Relaxed structures from a DFT study of these cases:
- bis(ethylcyclopentadienyl)ruthenium adsorbed on a full inhibitor layer of 3-hexyne (bound by hexyne + H* → C6H11*; 3.1 per nm²) on TiN(111), with a full layer of O in the places of the next N, and H on one O in three
- the reaction O-H* + Ru(EtCp)2 → O-Ru(EtCp)* + EtCpH (Ru(EtCp)2 = bis(ethylcyclopentadienyl)ruthenium) at a full inhibitor layer of 3-hexyne (bound by hexyne + H* → C6H11*; 3.1 per nm²) on TiN(111), with a full layer of O in the places of the next N, and H on one O in three
- the reaction O-[C6H11]* + Ru(EtCp)2 → O-Ru(EtCp)* + [C6H11]EtCp (Ru(EtCp)2 = bis(ethylcyclopentadienyl)ruthenium) at a full inhibitor layer of 3-hexyne (bound by hexyne + H* → C6H11*; 3.1 per nm²) on TiN(111), with a full layer of O in the places of the next N, and H on one O in three
- bis(ethylcyclopentadienyl)ruthenium adsorbed on a full inhibitor layer of 3-hexyne (bound by hexyne + H* → C6H11*; 3.1 per nm²), less one molecule per cell, on TiN(111), with a full layer of O in the places of the next N, and H on one O in three
- the reaction O-[C6H11]* + Ru(EtCp)2 → O-Ru(EtCp)* + [C6H11]EtCp (Ru(EtCp)2 = bis(ethylcyclopentadienyl)ruthenium) at a full inhibitor layer of 3-hexyne (bound by hexyne + H* → C6H11*; 3.1 per nm²), less one molecule per cell, on TiN(111), with a full layer of O in the places of the next N, and H on one O in three
- the reaction O-H* + Ru(EtCp)2 → O-Ru(EtCp)* + EtCpH (Ru(EtCp)2 = bis(ethylcyclopentadienyl)ruthenium) at a full inhibitor layer of 3-hexyne (bound by hexyne + H* → C6H11*; 3.1 per nm²), less one molecule per cell, on TiN(111), with a full layer of O in the places of the next N, and H on one O in three

They can include metastable forms and reference structures, such as a clean host or a free molecule. Learned potentials proposed many of the starting structures, and made any amorphous part.

A slab (C38H65N63O42RuTi84), relaxed in r2SCAN+rVV10 with the first 84 atoms held:
293
Lattice="13.6884 0 0 -6.8442 11.8545 0 0 0 32.5" pbc="T T F"
O 4.563 0 6
O 1.629 0.565 6
O 12.385 1.129 6
O 9.452 1.694 6
O 6.518 2.258 6
O 3.585 2.823 6
O 0.652 3.387 6
O -2.281 3.952 6
O 8.474 4.516 6
O 5.541 5.081 6
O 2.607 5.645 6
O -0.326 6.21 6
O -3.259 6.774 6
O 7.496 7.339 6
O 4.563 7.903 6
O 1.63 8.467 6
O -1.304 9.032 6
O -4.237 9.597 6
O 6.518 10.161 6
O 3.585 10.726 6
O 0.652 11.29 6
Ti 9.126 0 6.95
Ti 6.192 0.565 6.95
Ti 3.259 1.129 6.95
Ti 0.326 1.694 6.95
Ti 11.081 2.258 6.95
Ti 8.148 2.823 6.95
Ti 5.215 3.387 6.95
Ti 2.281 3.952 6.95
Ti -0.652 4.516 6.95
Ti 10.103 5.081 6.95
Ti 7.17 5.645 6.95
Ti 4.237 6.21 6.95
Ti 1.304 6.774 6.95
Ti -1.63 7.339 6.95
Ti -4.563 7.903 6.95
Ti 6.192 8.467 6.95
Ti 3.259 9.032 6.95
Ti 0.326 9.597 6.95
Ti -2.607 10.161 6.95
Ti -5.541 10.726 6.95
Ti 5.215 11.29 6.95
N 0 0 8.17
N 10.755 0.565 8.17
N 7.822 1.129 8.17
N 4.889 1.694 8.17
N 1.956 2.258 8.17
N -0.978 2.823 8.17
N 9.777 3.387 8.17
N 6.844 3.952 8.17
N 3.911 4.516 8.17
N 0.978 5.081 8.17
N -1.956 5.645 8.17
N 8.8 6.21 8.17
N 5.866 6.774 8.17
N 2.933 7.339 8.17
N 0 7.903 8.17
N -2.933 8.467 8.17
N 7.822 9.032 8.17
N 4.889 9.597 8.17
N 1.956 10.161 8.17
N -0.978 10.726 8.17
N -3.911 11.29 8.17
Ti 4.563 0 9.389
Ti 1.629 0.565 9.389
Ti 12.385 1.129 9.389
Ti 9.452 1.694 9.389
Ti 6.518 2.258 9.389
Ti 3.585 2.823 9.389
Ti 0.652 3.387 9.389
Ti -2.281 3.952 9.389
Ti 8.474 4.516 9.389
Ti 5.541 5.081 9.389
Ti 2.607 5.645 9.389
Ti -0.326 6.21 9.389
Ti -3.259 6.774 9.389
Ti 7.496 7.339 9.389
Ti 4.563 7.903 9.389
Ti 1.63 8.467 9.389
Ti -1.304 9.032 9.389
Ti -4.237 9.597 9.389
Ti 6.518 10.161 9.389
Ti 3.585 10.726 9.389
Ti 0.652 11.29 9.389
N 9.129 -0.001 10.609
N 6.191 0.56 10.616
N 3.256 1.127 10.615
N 0.322 1.694 10.612
N 11.087 2.256 10.609
N 8.154 2.814 10.612
N 5.223 3.381 10.604
N 2.284 3.952 10.615
N -0.652 4.518 10.612
N 10.103 5.083 10.615
N 7.174 5.647 10.615
N 4.236 6.208 10.611
N 1.303 6.777 10.614
N -1.624 7.339 10.613
N -4.56 7.9 10.615
N 6.195 8.473 10.613
N 3.26 9.033 10.618
N 0.324 9.597 10.617
N -2.607 10.157 10.618
N -5.53 10.722 10.61
N 5.219 11.29 10.612
Ti 10.752 0.556 11.826
Ti 7.818 1.112 11.822
Ti 4.883 1.684 11.845
Ti 1.95 2.252 11.82
Ti -0.968 2.837 11.85
Ti 9.785 3.385 11.838
Ti 6.86 3.944 11.822
Ti 3.926 4.498 11.83
Ti 0.976 5.075 11.837
Ti -1.962 5.649 11.818
Ti 5.875 6.788 11.832
Ti 2.947 7.342 11.829
Ti 7.821 9.03 11.843
Ti 4.89 9.601 11.837
Ti -0.977 10.728 11.84
Ti -6.82 11.846 11.835
Ti 8.811 6.204 11.851
Ti -0.005 7.901 11.858
Ti -2.925 8.457 11.858
Ti 1.949 10.173 11.853
Ti -3.897 11.293 11.858
N 12.381 1.13 13.047
N 3.59 2.836 13.05
N 5.537 5.08 13.045
N 1.635 0.567 13.075
N 9.451 1.694 13.063
N 6.526 2.263 13.056
N 0.673 3.374 13.066
N -2.269 3.94 13.057
N 8.48 4.527 13.06
N 2.603 5.655 13.055
N -0.323 6.201 13.073
N -3.252 6.77 13.081
N 7.508 7.332 13.073
N 4.567 7.908 13.076
N 1.629 8.451 13.065
N -1.292 9.035 13.071
N -4.235 9.609 13.066
N 6.504 10.149 13.063
N 3.594 10.71 13.061
N 0.649 11.292 13.079
N -2.283 11.843 13.07
Ti 6.155 0.588 14.204
Ti 3.299 1.174 14.198
Ti 8.181 2.895 14.249
Ti -0.61 4.486 14.242
Ti 10.129 5.03 14.207
Ti 7.094 5.625 14.246
Ti -2.597 10.102 14.241
Ti -5.612 10.696 14.245
Ti 5.214 11.324 14.242
Ti 2.333 11.811 14.231
Ti 0.289 1.675 14.25
Ti 11.085 2.254 14.315
Ti 5.229 3.395 14.292
Ti 2.293 3.996 14.251
Ti 4.233 6.214 14.282
Ti 1.3 6.778 14.342
Ti -1.624 7.367 14.253
Ti -4.552 7.973 14.253
Ti 6.233 8.43 14.267
Ti 3.207 9.02 14.264
Ti 0.368 9.574 14.267
O 10.752 0.58 15.234
O 4.887 1.72 15.231
O -0.974 2.8 15.234
O 3.937 4.526 15.221
O 0.993 5.081 15.249
O 5.866 6.758 15.245
O 2.935 7.318 15.249
O 6.84 11.839 15.223
O 9.792 3.378 15.261
O 6.852 3.938 15.251
O 0.008 7.881 15.251
O -2.932 8.467 15.261
O 7.828 9.034 15.268
O 1.961 10.175 15.262
O 7.831 1.131 15.378
O 8.799 6.191 15.377
O -3.905 11.302 15.374
O 1.976 2.264 15.524
O -1.93 5.607 15.519
O 4.875 9.629 15.503
O -0.968 10.747 15.528
H 7.784 1.071 16.342
H 8.876 6.132 16.339
H -3.938 11.427 16.336
C 2.151 2.066 16.911
H 3.953 3.202 16.907
C -1.969 5.601 16.928
H 4.696 7.51 16.943
C 4.832 9.59 16.92
C -0.981 10.791 16.938
H 0.702 0.569 16.964
H 5.648 1.019 16.993
H -0.366 4.195 16.975
H -3.177 7.306 17.004
H -1.269 8.691 16.963
H 5.355 11.66 16.997
H 11.161 2.882 17.293
H 2.058 4.822 17.337
H 1.228 9.093 17.323
H 2.814 11.432 17.292
C 1.433 1.125 17.537
C 4.725 8.413 17.535
C 5.767 0.111 17.574
C 3.146 2.953 17.588
C -1.163 4.543 17.626
C -2.689 6.524 17.574
C -0.901 9.463 17.631
C 4.893 10.911 17.635
C 11.703 3.347 18.114
C 2.517 4.238 18.134
C 0.496 9.084 18.131
C 3.529 11.417 18.114
H 3.597 2.383 18.402
H 10.464 0.575 18.515
H -0.666 5.017 18.478
H -1.592 9.493 18.48
H -5.424 10.449 18.459
H 5.557 10.792 18.498
H -1.323 2.596 18.553
H 3.275 4.86 18.615
H 0.475 8.077 18.556
H -3.765 11.025 18.661
H 6.93 2.166 18.929
H 10.974 3.649 18.87
H 1.746 4.008 18.874
H 6.463 6.93 18.929
H 0.838 9.777 18.904
H 3.119 10.771 18.893
C 1.568 0.705 18.966
H 8.885 7.506 18.967
C 4.721 8.219 19.017
C 5.819 0.303 19.058
C -2.826 6.626 19.06
C -4.784 11.109 19.052
H 7.943 0.738 19.195
H 8.876 5.756 19.203
H 3.984 7.446 19.264
H 4.889 0.778 19.397
H -2.334 7.546 19.401
H 6.821 8.587 19.396
H 0.587 0.773 19.451
C 6.99 1.208 19.452
H 2.237 1.36 19.528
C 9.392 6.682 19.473
C 6.099 7.777 19.516
H 4.411 9.124 19.544
H 5.358 4.954 19.564
H -2.326 5.8 19.567
H -0.952 11.203 19.584
H -4.779 10.743 20.081
H 3.551 3.113 20.378
H 1.898 6.266 20.36
H 6.985 1.422 20.522
C 5.392 4.387 20.482
H 9.28 6.833 20.549
H 6.076 7.475 20.566
C 4.447 3.404 20.904
H -0.416 7.019 20.942
H 1.086 5.062 21.344
C 1.499 6.075 21.361
C 6.406 4.47 21.482
H 7.273 5.112 21.453
H 3.903 7.774 21.553
C 0.391 7.084 21.674
H 0.782 8.104 21.656
C 4.869 2.868 22.162
C 3.71 7.055 22.334
Ru 4.477 5.008 22.364
C 2.61 6.139 22.358
H 4.627 0.8 22.548
C 6.086 3.536 22.514
H 3.143 1.73 22.603
H -0.03 6.906 22.665
C 4.198 1.75 22.894
H 6.672 3.357 23.403
C 4.487 6.869 23.516
C 2.712 5.392 23.577
H 5.371 7.422 23.791
H 2.018 4.632 23.904
C 3.869 5.838 24.287
C 4.314 1.834 24.41
H 5.357 1.806 24.73
H 3.88 2.766 24.774
H 3.8 0.999 24.888
H 4.206 5.477 25.247

A slab (C24H47N63O42Ti84), relaxed in r2SCAN+rVV10 with the first 84 atoms held:
260
Lattice="13.6884 0 0 -6.8442 11.8545 0 0 0 27.5" pbc="T T F"
O 4.563 0 6
O 1.629 0.565 6
O 12.385 1.129 6
O 9.452 1.694 6
O 6.518 2.258 6
O 3.585 2.823 6
O 0.652 3.387 6
O -2.281 3.952 6
O 8.474 4.516 6
O 5.541 5.081 6
O 2.607 5.645 6
O -0.326 6.21 6
O -3.259 6.774 6
O 7.496 7.339 6
O 4.563 7.903 6
O 1.63 8.467 6
O -1.304 9.032 6
O -4.237 9.597 6
O 6.518 10.161 6
O 3.585 10.726 6
O 0.652 11.29 6
Ti 9.126 0 6.95
Ti 6.192 0.565 6.95
Ti 3.259 1.129 6.95
Ti 0.326 1.694 6.95
Ti 11.081 2.258 6.95
Ti 8.148 2.823 6.95
Ti 5.215 3.387 6.95
Ti 2.281 3.952 6.95
Ti -0.652 4.516 6.95
Ti 10.103 5.081 6.95
Ti 7.17 5.645 6.95
Ti 4.237 6.21 6.95
Ti 1.304 6.774 6.95
Ti -1.63 7.339 6.95
Ti -4.563 7.903 6.95
Ti 6.192 8.467 6.95
Ti 3.259 9.032 6.95
Ti 0.326 9.597 6.95
Ti -2.607 10.161 6.95
Ti -5.541 10.726 6.95
Ti 5.215 11.29 6.95
N 0 0 8.169
N 10.755 0.565 8.169
N 7.822 1.129 8.169
N 4.889 1.694 8.169
N 1.956 2.258 8.169
N -0.978 2.823 8.169
N 9.777 3.387 8.169
N 6.844 3.952 8.169
N 3.911 4.516 8.169
N 0.978 5.081 8.169
N -1.956 5.645 8.169
N 8.8 6.21 8.169
N 5.866 6.774 8.169
N 2.933 7.339 8.169
N 0 7.903 8.169
N -2.933 8.467 8.169
N 7.822 9.032 8.169
N 4.889 9.597 8.169
N 1.956 10.161 8.169
N -0.978 10.726 8.169
N -3.911 11.29 8.169
Ti 4.563 0 9.389
Ti 1.629 0.565 9.389
Ti 12.385 1.129 9.389
Ti 9.452 1.694 9.389
Ti 6.518 2.258 9.389
Ti 3.585 2.823 9.389
Ti 0.652 3.387 9.389
Ti -2.281 3.952 9.389
Ti 8.474 4.516 9.389
Ti 5.541 5.081 9.389
Ti 2.607 5.645 9.389
Ti -0.326 6.21 9.389
Ti -3.259 6.774 9.389
Ti 7.496 7.339 9.389
Ti 4.563 7.903 9.389
Ti 1.63 8.467 9.389
Ti -1.304 9.032 9.389
Ti -4.237 9.597 9.389
Ti 6.518 10.161 9.389
Ti 3.585 10.726 9.389
Ti 0.652 11.29 9.389
N 9.132 -0.001 10.609
N 6.192 0.561 10.614
N 3.256 1.128 10.615
N 0.322 1.695 10.614
N 11.087 2.255 10.612
N 8.155 2.815 10.611
N 5.223 3.383 10.604
N 2.283 3.953 10.616
N -0.653 4.517 10.613
N 10.103 5.083 10.616
N 7.172 5.647 10.614
N 4.235 6.209 10.611
N 1.302 6.775 10.614
N -1.625 7.338 10.612
N -4.561 7.899 10.613
N 6.194 8.473 10.613
N 3.261 9.033 10.618
N 0.325 9.597 10.616
N -2.607 10.157 10.616
N -5.531 10.723 10.61
N 5.22 11.29 10.613
Ti 10.754 0.552 11.833
Ti 7.822 1.113 11.821
Ti 4.883 1.686 11.84
Ti 1.95 2.252 11.818
Ti 9.787 3.385 11.837
Ti 6.862 3.944 11.821
Ti 3.926 4.5 11.831
Ti 0.971 5.073 11.838
Ti -1.961 5.648 11.82
Ti 8.808 6.202 11.85
Ti 5.872 6.787 11.833
Ti 2.943 7.341 11.827
Ti 7.82 9.03 11.843
Ti 4.891 9.604 11.839
Ti -0.977 10.728 11.835
Ti -6.822 11.848 11.837
Ti -0.969 2.839 11.857
Ti -0.008 7.901 11.855
Ti -2.927 8.459 11.855
Ti 1.95 10.171 11.852
Ti -3.897 11.293 11.853
N 3.589 2.838 13.048
N 5.533 5.083 13.047
N 1.635 0.573 13.074
N 12.383 1.129 13.058
N 9.453 1.691 13.068
N 6.528 2.265 13.051
N 0.67 3.376 13.072
N -2.269 3.938 13.061
N 8.478 4.528 13.059
N 2.604 5.652 13.056
N -0.327 6.201 13.074
N -3.253 6.771 13.077
N 7.506 7.33 13.07
N 4.567 7.901 13.077
N 1.626 8.451 13.06
N -1.293 9.036 13.069
N -4.235 9.61 13.059
N 6.503 10.15 13.065
N 3.599 10.709 13.066
N 0.653 11.292 13.076
N -2.281 11.844 13.063
Ti 6.158 0.591 14.192
Ti 3.304 1.174 14.191
Ti 8.184 2.897 14.247
Ti 10.126 5.031 14.203
Ti 7.09 5.627 14.247
Ti -4.553 7.974 14.245
Ti -2.602 10.103 14.235
Ti -5.605 10.7 14.231
Ti 2.342 11.801 14.243
Ti 0.289 1.679 14.264
Ti 11.083 2.251 14.322
Ti 5.23 3.393 14.287
Ti 2.29 3.994 14.255
Ti -0.616 4.491 14.253
Ti 4.236 6.217 14.31
Ti 1.287 6.776 14.328
Ti -1.628 7.369 14.257
Ti 6.235 8.428 14.267
Ti 3.215 9.022 14.25
Ti 0.37 9.572 14.262
Ti 5.221 11.324 14.256
O 4.894 1.715 15.225
O -0.974 2.804 15.244
O 6.852 3.936 15.25
O 3.938 4.523 15.219
O 2.921 7.305 15.235
O -6.837 11.849 15.227
O 10.756 0.567 15.255
O 9.791 3.38 15.261
O 0.989 5.084 15.25
O 5.859 6.77 15.259
O 0.003 7.888 15.253
O -2.938 8.465 15.258
O 7.833 9.036 15.262
O 1.952 10.167 15.262
O 7.843 1.129 15.364
O 8.788 6.19 15.36
O -3.901 11.303 15.361
O 2.004 2.269 15.549
O -1.951 5.637 15.536
O 4.877 9.585 15.513
O -0.981 10.771 15.51
H 7.807 1.044 16.326
H 8.892 6.123 16.321
H -3.96 11.491 16.315
C 2.268 2.034 16.913
C -2.072 5.594 16.939
H -1.47 8.775 16.934
C 4.85 9.545 16.926
C -0.98 10.834 16.913
H 0.896 0.477 17.006
H 5.861 1.077 16.973
H 4.093 3.142 16.954
H -0.431 4.235 17.011
H -3.359 7.249 17.031
H 3.105 8.398 17.008
H 6.792 10.421 16.985
H 2.299 4.876 17.199
H 12.042 0.463 17.315
H 11.153 2.838 17.286
H 1.045 9.007 17.375
C 5.91 0.159 17.547
C 1.662 1.018 17.545
C 3.238 2.944 17.592
C -1.251 4.555 17.648
C -2.888 6.442 17.583
C 3.867 8.918 17.571
C -1.051 9.512 17.612
C 5.932 10.299 17.637
C 2.623 4.271 18.044
C 11.64 3.338 18.121
C 5.426 11.65 18.145
C 0.284 9.008 18.155
H -1.766 9.614 18.43
H 3.612 2.407 18.467
H -0.788 5.041 18.514
H 0.175 7.985 18.523
H 6.27 9.688 18.48
H -1.379 2.622 18.599
H 3.367 4.842 18.598
H 1.759 4.106 18.691
H 4.511 11.524 18.728
H 13.01 0.28 18.781
H 10.869 3.621 18.84
H 7.626 1.837 18.871
H 8.236 0.186 19.033
C 6.065 0.328 19.026
C 1.964 0.567 18.953
H 0.64 9.634 18.975
H 3.044 0.421 19.074
C -3.198 6.367 19.051
H 2.556 7.041 19.063
C 3.726 8.866 19.06
H -5.327 11.432 19.082
H 9.532 5.847 19.174
H -3.939 8.408 19.176
H 4.279 6.794 19.33
C 7.457 0.877 19.366
H 5.315 1.037 19.395
H 2.896 9.52 19.357
H -2.466 5.748 19.572
C 3.439 7.453 19.556
H 4.611 9.262 19.56
H -0.945 11.244 19.556
C -3.298 7.725 19.739
H -2.315 8.186 19.833
H 0.405 1.704 19.97
C 1.468 1.479 20.079
H 2.003 2.428 20.087
H 7.572 1.033 20.44
H 3.268 7.435 20.634
H -3.716 7.622 20.74
H 1.616 1.002 21.05

A slab (C38H65N63O42RuTi84), relaxed in r2SCAN+rVV10 with the first 84 atoms held:
293
Lattice="13.6884 0 0 -6.8442 11.8545 0 0 0 32.5" pbc="T T F"
O 4.563 0 6
O 1.629 0.565 6
O 12.385 1.129 6
O 9.452 1.694 6
O 6.518 2.258 6
O 3.585 2.823 6
O 0.652 3.387 6
O -2.281 3.952 6
O 8.474 4.516 6
O 5.541 5.081 6
O 2.607 5.645 6
O -0.326 6.21 6
O -3.259 6.774 6
O 7.496 7.339 6
O 4.563 7.903 6
O 1.63 8.467 6
O -1.304 9.032 6
O -4.237 9.597 6
O 6.518 10.161 6
O 3.585 10.726 6
O 0.652 11.29 6
Ti 9.126 0 6.95
Ti 6.192 0.565 6.95
Ti 3.259 1.129 6.95
Ti 0.326 1.694 6.95
Ti 11.081 2.258 6.95
Ti 8.148 2.823 6.95
Ti 5.215 3.387 6.95
Ti 2.281 3.952 6.95
Ti -0.652 4.516 6.95
Ti 10.103 5.081 6.95
Ti 7.17 5.645 6.95
Ti 4.237 6.21 6.95
Ti 1.304 6.774 6.95
Ti -1.63 7.339 6.95
Ti -4.563 7.903 6.95
Ti 6.192 8.467 6.95
Ti 3.259 9.032 6.95
Ti 0.326 9.597 6.95
Ti -2.607 10.161 6.95
Ti -5.541 10.726 6.95
Ti 5.215 11.29 6.95
N 0 0 8.17
N 10.755 0.565 8.17
N 7.822 1.129 8.17
N 4.889 1.694 8.17
N 1.956 2.258 8.17
N -0.978 2.823 8.17
N 9.777 3.387 8.17
N 6.844 3.952 8.17
N 3.911 4.516 8.17
N 0.978 5.081 8.17
N -1.956 5.645 8.17
N 8.8 6.21 8.17
N 5.866 6.774 8.17
N 2.933 7.339 8.17
N 0 7.903 8.17
N -2.933 8.467 8.17
N 7.822 9.032 8.17
N 4.889 9.597 8.17
N 1.956 10.161 8.17
N -0.978 10.726 8.17
N -3.911 11.29 8.17
Ti 4.563 0 9.389
Ti 1.629 0.565 9.389
Ti 12.385 1.129 9.389
Ti 9.452 1.694 9.389
Ti 6.518 2.258 9.389
Ti 3.585 2.823 9.389
Ti 0.652 3.387 9.389
Ti -2.281 3.952 9.389
Ti 8.474 4.516 9.389
Ti 5.541 5.081 9.389
Ti 2.607 5.645 9.389
Ti -0.326 6.21 9.389
Ti -3.259 6.774 9.389
Ti 7.496 7.339 9.389
Ti 4.563 7.903 9.389
Ti 1.63 8.467 9.389
Ti -1.304 9.032 9.389
Ti -4.237 9.597 9.389
Ti 6.518 10.161 9.389
Ti 3.585 10.726 9.389
Ti 0.652 11.29 9.389
N 6.19 0.556 10.612
N 3.258 1.126 10.613
N 0.324 1.692 10.612
N 11.085 2.26 10.61
N 8.156 2.818 10.612
N 5.226 3.383 10.604
N 2.281 3.952 10.609
N -0.659 4.52 10.615
N 10.101 5.088 10.62
N 7.177 5.65 10.618
N 4.238 6.209 10.611
N 1.302 6.777 10.613
N -1.628 7.337 10.617
N -4.561 7.898 10.62
N 6.198 8.473 10.615
N 3.262 9.034 10.614
N 0.322 9.595 10.615
N -2.61 10.151 10.622
N -5.528 10.72 10.611
N 5.221 11.29 10.611
N 2.286 11.853 10.605
Ti 10.752 0.56 11.823
Ti 7.819 1.114 11.814
Ti 4.887 1.682 11.844
Ti 1.954 2.254 11.82
Ti -0.962 2.83 11.838
Ti 9.792 3.395 11.844
Ti 6.86 3.952 11.819
Ti 3.916 4.497 11.812
Ti 0.973 5.073 11.827
Ti -1.967 5.649 11.834
Ti 5.871 6.785 11.832
Ti 2.95 7.346 11.83
Ti 4.894 9.601 11.835
Ti 1.947 10.169 11.844
Ti -0.982 10.723 11.839
Ti -3.893 11.297 11.848
Ti -6.82 11.843 11.838
Ti 8.811 6.206 11.871
Ti -0.013 7.899 11.859
Ti -2.929 8.452 11.87
Ti 7.827 9.037 11.852
N 12.385 1.134 13.042
N 6.526 2.261 13.037
N 3.592 2.835 13.038
N 5.547 5.092 13.048
N 2.611 5.651 13.043
N 1.64 0.564 13.072
N 9.455 1.692 13.05
N 0.67 3.376 13.058
N -2.281 3.955 13.075
N 8.477 4.534 13.067
N -0.327 6.202 13.072
N -3.258 6.764 13.111
N 7.502 7.333 13.084
N 4.566 7.908 13.072
N 1.627 8.452 13.055
N -1.298 9.028 13.078
N -4.237 9.589 13.079
N 6.506 10.154 13.06
N 3.596 10.71 13.055
N 0.65 11.293 13.07
N -2.286 11.835 13.067
Ti 6.154 0.593 14.191
Ti 3.305 1.171 14.192
Ti 0.292 1.674 14.25
Ti 8.171 2.877 14.201
Ti 2.305 3.997 14.23
Ti -0.618 4.486 14.227
Ti 6.219 8.437 14.247
Ti 3.206 9.019 14.25
Ti -2.614 10.089 14.236
Ti -5.612 10.697 14.244
Ti 5.226 11.327 14.234
Ti 2.339 11.811 14.223
Ti 11.084 2.264 14.302
Ti 5.229 3.397 14.254
Ti 10.062 5.07 14.297
Ti 7.166 5.647 14.319
Ti 4.249 6.217 14.287
Ti 1.295 6.778 14.319
Ti -1.628 7.365 14.275
Ti 9.125 7.891 14.327
Ti 0.374 9.572 14.253
O 10.753 0.582 15.218
O 4.899 1.722 15.226
O -0.967 2.798 15.222
O 6.838 3.929 15.224
O 3.944 4.525 15.211
O 1.013 5.081 15.223
O 2.93 7.309 15.232
O 0.017 7.881 15.247
O 7.825 9.055 15.245
O -6.832 11.85 15.238
O 9.796 3.358 15.26
O 5.855 6.775 15.272
O -2.937 8.459 15.295
O 1.96 10.181 15.253
O 7.829 1.12 15.369
O -3.903 11.307 15.381
O 1.992 2.256 15.536
O 8.747 6.179 15.455
O 4.84 9.641 15.521
O -0.97 10.775 15.511
O -1.872 5.581 15.579
H 7.77 1.004 16.327
H -3.918 11.439 16.341
H 4.036 3.097 16.833
H 8.42 3.06 16.801
H -0.035 4.293 16.849
C 2.173 2.119 16.917
H 7.013 8.02 16.886
H -1.331 8.719 16.858
C 4.607 9.717 16.908
C -1.007 10.8 16.909
H 5.459 11.675 16.937
H 5.671 1.033 17.049
C -1.755 5.531 16.977
H 3.988 7.717 17.12
H 0.725 0.613 17.164
H 2.184 4.878 17.167
H 1.226 9.367 17.235
H 11.446 2.853 17.335
H -3.026 7.155 17.261
C 3.221 2.994 17.539
C -0.932 9.453 17.547
C 5.755 0.098 17.592
C 1.471 1.238 17.644
H 5.927 3.751 17.627
C -0.826 4.497 17.561
C 4.166 8.667 17.607
C 4.853 11.041 17.577
H 2.687 11.352 17.567
H 10.464 0.983 17.694
C 8.155 3.561 17.709
C -2.423 6.4 17.75
H -4.051 8.754 17.667
Ru 7.992 5.743 17.825
C 7.58 7.912 17.794
H -5.353 9.892 17.859
H -0.681 2.391 17.976
C -1.445 3.167 18.006
C 2.74 4.383 17.962
H 0.546 7.958 18.029
C 0.484 9.044 17.964
C 3.577 11.798 18.015
C 6.855 3.951 18.143
H 3.6 5.015 18.187
C -5.016 8.888 18.166
H 3.623 2.466 18.408
H -0.33 4.96 18.416
H -1.597 9.448 18.413
H 10.159 4.034 18.497
H 5.459 10.83 18.461
C 9.097 4.097 18.613
H 2.102 4.337 18.85
H 0.752 9.467 18.936
H -1.834 3.206 19.027
C 7.017 7.427 18.972
C 5.753 0.18 19.09
C 1.648 1.132 19.141
H 5.99 7.104 19.051
H 2.304 7.267 19.077
C 3.841 8.793 19.072
H 3.453 11.787 19.099
H 3.172 9.643 19.224
H 7.444 1.545 19.28
C -2.391 6.355 19.261
H 2.621 0.673 19.368
H 5.002 0.917 19.399
C 6.985 4.629 19.399
H 1.025 11.698 19.429
H -1.397 11.084 19.533
H -6.334 11.165 19.49
H 1.695 2.134 19.58
H -2.436 5.316 19.597
H -3.311 6.821 19.624
H 4.748 9.035 19.646
C 7.109 0.585 19.677
H -0.428 0.792 19.672
C 8.387 4.773 19.658
H -0.252 6.559 19.692
H 3.86 6.704 19.655
C 3.181 7.554 19.658
C -4.946 8.792 19.667
C 0.552 0.342 19.843
H 4.97 5.16 19.768
H -1.135 8.067 19.81
C -1.206 6.997 19.99
C 7.782 7.954 20.108
H -2.93 9.237 20.096
C 5.869 4.924 20.337
H -4.004 10.592 20.253
H 8.821 5.272 20.513
C -3.923 9.519 20.466
H 5.313 2.842 20.613
H 2.867 7.725 20.69
H 7.055 0.672 20.765
H 0.727 0.314 20.92
H 6.102 5.79 20.96
H -1.317 6.847 21.068
H 7.589 7.708 21.145
C 5.589 3.705 21.222
H 6.47 3.432 21.805
H 4.77 3.914 21.911
C -3.994 9.28 21.966
H -3.857 8.221 22.199
H -4.961 9.588 22.368
H -3.217 9.841 22.487
